Relaxed structures from a DFT study of Bi substituting for Al at the Σ9 (221)[1-10] symmetric tilt grain boundary in fcc Al; one Bi atom per 0.48 nm² of boundary, pulled along its normal at 0 K with the lateral lattice held, 80-site bicrystal 5.6 Å across at its narrowest with boundaries 14 Å apart

They can include metastable forms, forms that only their symmetry keeps from distorting, and reference structures, such as a clean host or a free molecule. Many lattices were held, and may come from another functional. Learned potentials proposed many of the starting structures, and made any amorphous part.

A periodic cell (80 Al atoms), relaxed in RPBE with the lattice held, which leaves a tensile stress of 6.2 GPa along z:
80
Lattice="5.7459 0 0 2.8729 8.6188 0 0 0 30.4495" pbc="T T T"
Al 4.305 5.117 0.644
Al 7.178 5.116 0.644
Al 2.87 7.484 1.456
Al 5.743 7.483 1.456
Al 1.433 1.365 1.975
Al 4.306 1.365 1.974
Al 2.871 3.728 2.805
Al 5.743 3.728 2.804
Al 4.307 6.115 3.646
Al 7.18 6.115 3.647
Al 2.87 8.577 4.244
Al 5.743 8.578 4.243
Al 1.433 2.355 5.026
Al 4.306 2.355 5.026
Al 2.87 4.739 5.82
Al 5.743 4.738 5.82
Al 4.305 7.172 6.487
Al 7.178 7.172 6.489
Al 2.868 0.959 7.205
Al 5.741 0.958 7.207
Al 1.431 3.346 8.007
Al 4.304 3.346 8.008
Al 2.868 5.751 8.727
Al 5.741 5.75 8.728
Al 4.303 8.186 9.393
Al 7.175 8.186 9.394
Al 2.866 1.951 10.188
Al 5.739 1.951 10.187
Al 4.303 4.346 10.974
Al 7.176 4.347 10.972
Al 2.866 6.81 11.566
Al 5.739 6.809 11.567
Al 1.43 0.579 12.408
Al 4.303 0.579 12.407
Al 2.867 2.94 13.242
Al 5.74 2.94 13.242
Al 4.303 5.441 13.759
Al 7.176 5.441 13.758
Al 2.867 7.808 14.567
Al 5.74 7.809 14.567
Al 1.432 3.499 15.871
Al 4.304 3.499 15.871
Al 2.868 1.131 16.679
Al 5.741 1.131 16.68
Al 4.303 7.249 17.196
Al 7.176 7.249 17.197
Al 2.866 4.887 18.03
Al 5.739 4.888 18.03
Al 1.431 2.499 18.871
Al 4.304 2.499 18.871
Al 2.868 0.036 19.466
Al 5.741 0.037 19.467
Al 4.303 6.26 20.251
Al 7.177 6.259 20.251
Al 2.867 3.876 21.045
Al 5.74 3.876 21.045
Al 1.432 1.441 21.711
Al 4.305 1.441 21.713
Al 2.869 7.656 22.43
Al 5.742 7.656 22.43
Al 4.305 5.268 23.233
Al 7.179 5.268 23.232
Al 2.87 2.863 23.951
Al 5.743 2.863 23.95
Al 1.435 0.428 24.618
Al 4.308 0.428 24.618
Al 2.871 6.664 25.413
Al 5.744 6.664 25.412
Al 1.434 4.268 26.195
Al 4.307 4.268 26.194
Al 2.872 1.805 26.791
Al 5.744 1.805 26.792
Al 4.309 8.037 27.634
Al 7.181 8.037 27.635
Al 2.871 5.674 28.464
Al 5.744 5.674 28.464
Al 1.435 3.174 28.982
Al 4.308 3.174 28.982
Al 2.871 0.808 29.795
Al 5.743 0.807 29.794

A periodic cell (80 Al atoms), relaxed in RPBE with the lattice held, which leaves a tensile stress of 6.7 GPa along z:
80
Lattice="5.7459 0 0 2.8729 8.6188 0 0 0 31.2875" pbc="T T T"
Al 4.302 5.013 0.477
Al 7.175 5.013 0.477
Al 2.866 7.261 1.654
Al 5.739 7.262 1.654
Al 1.43 1.173 2.099
Al 4.303 1.174 2.099
Al 2.866 3.651 2.656
Al 5.74 3.651 2.656
Al 4.303 5.902 3.896
Al 7.176 5.902 3.896
Al 2.867 8.456 4.392
Al 5.74 8.456 4.392
Al 1.43 2.367 4.973
Al 4.304 2.367 4.972
Al 2.866 4.62 6.162
Al 5.739 4.62 6.163
Al 4.303 7.137 6.669
Al 7.176 7.137 6.669
Al 2.867 1.02 7.222
Al 5.74 1.02 7.222
Al 1.429 3.285 8.404
Al 4.302 3.284 8.404
Al 2.866 5.787 8.957
Al 5.739 5.787 8.957
Al 4.302 8.303 9.463
Al 7.175 8.303 9.463
Al 2.866 1.938 10.652
Al 5.739 1.938 10.652
Al 4.303 4.468 11.235
Al 7.175 4.468 11.235
Al 2.865 7.02 11.73
Al 5.738 7.02 11.729
Al 1.428 0.653 12.968
Al 4.301 0.652 12.968
Al 2.866 3.131 13.526
Al 5.739 3.131 13.526
Al 4.302 5.662 13.973
Al 7.175 5.662 13.974
Al 2.867 7.912 15.148
Al 5.74 7.912 15.148
Al 1.431 3.605 16.125
Al 4.304 3.605 16.124
Al 2.867 1.353 17.294
Al 5.74 1.353 17.296
Al 4.304 7.441 17.746
Al 7.177 7.44 17.745
Al 2.867 4.964 18.305
Al 5.74 4.964 18.306
Al 1.431 2.711 19.537
Al 4.304 2.711 19.537
Al 2.867 0.159 20.035
Al 5.74 0.159 20.035
Al 4.303 6.251 20.621
Al 7.176 6.251 20.621
Al 2.867 3.994 21.803
Al 5.74 3.993 21.802
Al 1.43 1.479 22.312
Al 4.303 1.479 22.312
Al 2.866 7.598 22.869
Al 5.74 7.598 22.868
Al 4.304 5.331 24.042
Al 7.177 5.331 24.043
Al 2.867 2.831 24.599
Al 5.74 2.831 24.599
Al 1.431 0.316 25.108
Al 4.304 0.316 25.108
Al 2.868 6.678 26.291
Al 5.74 6.678 26.292
Al 1.431 4.15 26.876
Al 4.304 4.15 26.876
Al 2.867 1.597 27.374
Al 5.74 1.597 27.374
Al 4.303 7.963 28.609
Al 7.176 7.963 28.609
Al 2.867 5.487 29.166
Al 5.739 5.487 29.168
Al 1.431 2.955 29.615
Al 4.304 2.956 29.615
Al 2.867 0.705 30.789
Al 5.74 0.705 30.789

A periodic cell (80 Al atoms), relaxed in RPBE with the lattice held, which leaves a tensile stress of 7.2 GPa along z:
80
Lattice="5.7459 0 0 2.8729 8.6188 0 0 0 32.1256" pbc="T T T"
Al 4.301 4.901 0.407
Al 7.174 4.901 0.406
Al 2.865 7.03 1.84
Al 5.738 7.029 1.842
Al 1.43 0.985 2.162
Al 4.303 0.985 2.162
Al 2.865 3.539 2.597
Al 5.738 3.538 2.598
Al 4.301 5.688 4.135
Al 7.174 5.688 4.135
Al 2.869 8.342 4.517
Al 5.742 8.342 4.517
Al 1.429 2.357 4.957
Al 4.302 2.357 4.956
Al 2.865 4.491 6.477
Al 5.738 4.491 6.477
Al 4.306 7.102 6.842
Al 7.179 7.101 6.843
Al 2.869 1.087 7.265
Al 5.742 1.086 7.265
Al 1.432 3.22 8.78
Al 4.305 3.22 8.78
Al 2.868 5.822 9.202
Al 5.741 5.824 9.202
Al 4.308 8.433 9.568
Al 7.181 8.434 9.567
Al 2.871 1.949 11.087
Al 5.744 1.948 11.087
Al 4.306 4.583 11.528
Al 7.178 4.583 11.528
Al 2.873 7.235 11.909
Al 5.746 7.234 11.909
Al 1.436 0.766 13.445
Al 4.309 0.765 13.445
Al 2.871 3.32 13.881
Al 5.744 3.319 13.881
Al 4.308 5.893 14.204
Al 7.181 5.894 14.204
Al 2.872 8.023 15.637
Al 5.745 8.022 15.637
Al 1.434 3.714 16.469
Al 4.307 3.713 16.47
Al 2.871 1.585 17.904
Al 5.744 1.585 17.904
Al 4.308 7.63 18.225
Al 7.181 7.629 18.225
Al 2.872 5.075 18.662
Al 5.745 5.074 18.662
Al 1.434 2.925 20.198
Al 4.307 2.924 20.198
Al 2.868 0.271 20.58
Al 5.741 0.272 20.58
Al 4.308 6.257 21.02
Al 7.181 6.257 21.02
Al 2.871 4.122 22.539
Al 5.744 4.122 22.539
Al 1.43 1.512 22.904
Al 4.303 1.511 22.905
Al 2.868 7.527 23.328
Al 5.741 7.527 23.328
Al 4.305 5.393 24.842
Al 7.178 5.393 24.842
Al 2.869 2.788 25.264
Al 5.742 2.79 25.265
Al 1.428 0.179 25.63
Al 4.301 0.179 25.631
Al 2.865 6.663 27.15
Al 5.738 6.663 27.15
Al 1.432 4.029 27.59
Al 4.304 4.029 27.589
Al 2.864 1.376 27.972
Al 5.737 1.376 27.972
Al 4.301 7.845 29.508
Al 7.174 7.845 29.509
Al 2.866 5.292 29.945
Al 5.739 5.291 29.945
Al 1.429 2.717 30.265
Al 4.302 2.717 30.265
Al 2.866 0.59 31.7
Al 5.739 0.589 31.7

A periodic cell (80 Al atoms), relaxed in RPBE with the lattice held, which leaves a tensile stress of 7.7 GPa along z:
80
Lattice="5.7459 0 0 2.8729 8.6188 0 0 0 32.9637" pbc="T T T"
Al 4.308 4.584 0.422
Al 7.181 4.583 0.422
Al 1.434 0.51 2.09
Al 4.307 0.51 2.089
Al 2.873 6.504 2.158
Al 5.746 6.504 2.158
Al 2.87 3.117 2.609
Al 5.742 3.118 2.61
Al 4.31 5.219 4.399
Al 7.184 5.219 4.399
Al 2.874 8.009 4.693
Al 5.747 8.008 4.694
Al 1.434 2.032 5.003
Al 4.307 2.031 5.002
Al 2.877 4.106 6.746
Al 5.75 4.106 6.746
Al 4.314 6.792 7.034
Al 7.187 6.792 7.034
Al 2.875 0.86 7.405
Al 5.748 0.86 7.405
Al 1.445 2.922 9.09
Al 4.318 2.922 9.09
Al 2.882 5.587 9.435
Al 5.755 5.587 9.434
Al 4.315 8.25 9.736
Al 7.188 8.25 9.736
Al 2.883 1.719 11.425
Al 5.756 1.718 11.425
Al 4.319 4.389 11.792
Al 7.192 4.389 11.793
Al 2.882 7.102 12.111
Al 5.755 7.102 12.111
Al 1.446 0.617 13.797
Al 4.319 0.617 13.797
Al 2.881 3.199 14.234
Al 5.754 3.199 14.235
Al 4.317 5.767 14.414
Al 7.19 5.767 14.415
Al 2.88 7.783 15.96
Al 5.753 7.783 15.959
Al 1.441 4.029 16.903
Al 4.314 4.029 16.903
Al 2.876 2.109 18.64
Al 5.749 2.109 18.64
Al 4.316 8.103 18.573
Al 7.189 8.103 18.572
Al 2.88 5.495 19.091
Al 5.753 5.495 19.091
Al 1.439 3.396 20.881
Al 4.311 3.396 20.881
Al 2.875 0.606 21.176
Al 5.748 0.606 21.175
Al 4.315 6.582 21.484
Al 7.188 6.582 21.485
Al 2.872 4.508 23.228
Al 5.745 4.508 23.228
Al 1.434 1.822 23.516
Al 4.307 1.823 23.516
Al 2.874 7.756 23.887
Al 5.747 7.755 23.887
Al 4.303 5.693 25.571
Al 7.176 5.692 25.571
Al 2.868 3.028 25.917
Al 5.741 3.028 25.917
Al 1.433 0.366 26.218
Al 4.306 0.366 26.218
Al 2.864 6.897 27.906
Al 5.737 6.897 27.906
Al 1.429 4.227 28.273
Al 4.302 4.226 28.274
Al 2.865 1.515 28.594
Al 5.739 1.515 28.593
Al 4.302 8 30.278
Al 7.175 8 30.278
Al 2.867 5.418 30.714
Al 5.74 5.418 30.714
Al 1.432 2.851 30.897
Al 4.305 2.85 30.897
Al 2.869 0.834 32.441
Al 5.742 0.834 32.44

A periodic cell (80 Al atoms), relaxed in RPBE with the lattice held, which leaves a tensile stress of 6.6 GPa along z:
80
Lattice="5.7459 0 0 2.8729 8.6188 0 0 0 33.3827" pbc="T T T"
Al 2.86 1.551 0.28
Al 5.733 1.551 0.28
Al 1.423 4.095 0.633
Al 4.296 4.095 0.634
Al 2.862 6.146 2.189
Al 5.735 6.146 2.189
Al 1.423 0.097 2.479
Al 4.296 0.097 2.479
Al 2.86 2.638 3.126
Al 5.733 2.638 3.126
Al 4.3 4.866 4.336
Al 7.173 4.866 4.336
Al 2.863 7.39 4.899
Al 5.736 7.391 4.899
Al 1.426 1.21 5.43
Al 4.299 1.21 5.429
Al 2.864 3.498 6.457
Al 5.737 3.498 6.457
Al 4.301 5.98 7.097
Al 7.174 5.98 7.097
Al 2.864 8.374 7.791
Al 5.737 8.374 7.791
Al 1.428 2.123 8.621
Al 4.301 2.123 8.621
Al 2.864 4.585 9.283
Al 5.737 4.585 9.282
Al 4.302 6.921 10.207
Al 7.175 6.921 10.208
Al 2.865 0.741 10.736
Al 5.738 0.741 10.736
Al 1.427 3.27 11.486
Al 4.3 3.27 11.487
Al 2.868 5.729 12.595
Al 5.741 5.729 12.595
Al 2.859 1.482 13.478
Al 5.732 1.482 13.478
Al 1.424 3.881 14.44
Al 4.297 3.881 14.44
Al 4.311 7.641 14.379
Al 7.184 7.641 14.379
Al 2.897 7.06 16.976
Al 5.77 7.06 16.976
Al 4.334 4.515 17.319
Al 7.207 4.516 17.319
Al 2.895 2.469 18.881
Al 5.768 2.469 18.881
Al 4.335 8.518 19.172
Al 7.208 8.518 19.172
Al 2.897 5.977 19.822
Al 5.77 5.977 19.823
Al 1.457 3.748 21.029
Al 4.33 3.748 21.029
Al 2.893 1.224 21.592
Al 5.766 1.222 21.592
Al 4.33 7.404 22.124
Al 7.203 7.403 22.124
Al 2.892 5.115 23.152
Al 5.765 5.116 23.151
Al 1.454 2.633 23.791
Al 4.327 2.632 23.79
Al 2.891 0.238 24.484
Al 5.764 0.238 24.485
Al 4.327 6.489 25.315
Al 7.2 6.489 25.315
Al 2.891 4.028 25.977
Al 5.763 4.028 25.977
Al 1.453 1.689 26.895
Al 4.326 1.689 26.895
Al 2.89 7.87 27.432
Al 5.763 7.87 27.432
Al 4.327 5.341 28.181
Al 7.2 5.341 28.182
Al 2.887 2.882 29.283
Al 5.759 2.882 29.283
Al 2.895 7.127 30.173
Al 5.768 7.127 30.173
Al 1.443 0.97 31.067
Al 4.316 0.97 31.067
Al 4.33 4.727 31.135
Al 7.203 4.726 31.135

A periodic cell (80 Al atoms), relaxed in RPBE with the lattice held, which leaves a tensile stress of 7.9 GPa along z:
80
Lattice="5.7459 0 0 2.8729 8.6188 0 0 0 33.1732" pbc="T T T"
Al 4.303 4.524 0.433
Al 7.176 4.527 0.434
Al 1.426 0.456 2.084
Al 4.299 0.457 2.085
Al 2.868 6.441 2.198
Al 5.741 6.441 2.199
Al 2.864 3.062 2.635
Al 5.737 3.063 2.636
Al 4.305 5.17 4.447
Al 7.179 5.173 4.449
Al 2.866 7.972 4.728
Al 5.739 7.973 4.726
Al 1.427 1.998 5.039
Al 4.301 1.997 5.04
Al 2.872 4.072 6.804
Al 5.745 4.073 6.804
Al 4.307 6.765 7.079
Al 7.179 6.764 7.08
Al 2.868 0.838 7.449
Al 5.741 0.838 7.45
Al 1.438 2.9 9.157
Al 4.311 2.901 9.157
Al 2.873 5.576 9.495
Al 5.746 5.576 9.495
Al 4.306 8.243 9.791
Al 7.179 8.243 9.79
Al 2.874 1.71 11.502
Al 5.747 1.709 11.503
Al 4.311 4.388 11.861
Al 7.184 4.388 11.861
Al 2.873 7.106 12.174
Al 5.746 7.106 12.175
Al 1.437 0.623 13.882
Al 4.309 0.625 13.884
Al 2.873 3.215 14.318
Al 5.745 3.215 14.318
Al 4.308 5.783 14.485
Al 7.181 5.782 14.487
Al 2.872 7.784 16.055
Al 5.745 7.783 16.055
Al 1.436 4.089 17.017
Al 4.309 4.088 17.018
Al 4.312 8.162 18.672
Al 7.185 8.161 18.673
Al 2.872 2.176 18.782
Al 5.744 2.176 18.783
Al 2.876 5.556 19.218
Al 5.748 5.554 19.218
Al 1.435 3.449 21.03
Al 4.307 3.447 21.032
Al 2.875 0.647 21.312
Al 5.749 0.646 21.311
Al 4.313 6.622 21.622
Al 7.186 6.622 21.623
Al 2.871 4.548 23.387
Al 5.744 4.548 23.386
Al 1.435 1.857 23.662
Al 4.308 1.856 23.663
Al 2.875 7.783 24.035
Al 5.748 7.785 24.035
Al 4.306 5.719 25.74
Al 7.178 5.721 25.74
Al 2.869 3.045 26.076
Al 5.743 3.045 26.078
Al 1.437 0.38 26.376
Al 4.309 0.381 26.375
Al 2.869 6.914 28.085
Al 5.742 6.914 28.086
Al 1.432 4.234 28.443
Al 4.304 4.235 28.442
Al 2.871 1.518 28.76
Al 5.743 1.519 28.76
Al 4.305 8.003 30.467
Al 7.178 8.002 30.466
Al 2.868 5.411 30.895
Al 5.741 5.411 30.896
Al 1.433 2.846 31.072
Al 4.306 2.846 31.071
Al 2.868 0.844 32.64
Al 5.741 0.845 32.64
